DFT results

rhombohedral CaYSeS (R3m, rhombohedral), shear strain of +3.6% between the [0001] and [1-100] directions | DFT-PBEsol | minimum optical phonon frequency ω_min at the Γ point (imaginary modes negative): 150.2 1/cm